Simulation summary

The band of the Si-O stretch of OH bonded to Hf and Si (one mode per cell) at the reacting site after the step O-H* + HfCl4 → O-HfCl3* + HCl on a-SiO₂ with 4.1 surface OH sites per nm² (cell area 1.5 nm²) was studied in PBEsol (remark: one small patch, and a learned potential made the glass; the product may have lower forms), where its bond length averaged over the stretching bonds equals 1.688 Å.
Within HSE06, the Sr(Hf)–Sn(Hf) complex in monoclinic HfO₂ (charge -1, spin 1/2, about C1 symmetry, nucleus: Hf with 7 O at 1.98 to 2.33 Å, 2.19 Å from the atom with the most spin) (remark: this charge is never the stable one) is found to have an integrated spin magnetization in the atom's Voronoi volume of -0.015 electrons, a PAW-sphere s spin population of the atom of -0.001 electrons, a site-projected net spin of p character (PAW sphere) of -0.001 electrons and a N_d↑ − N_d↓ in the atom's PAW sphere of -0.014 electrons.